Simulation summary

Crystal	Space group	Functional	Elastic constant C44 [GPa]	Poisson's ratio (Hill average)	Longitudinal speed of sound in a polycrystal [km/s]	Transverse speed of sound in a polycrystal [km/s]	Elastic Debye temperature [K]
Pt2CuAl2	P3m1	PET-OMat-S (machine-learned potential)	27.17	0.390	4.310	1.830	244.4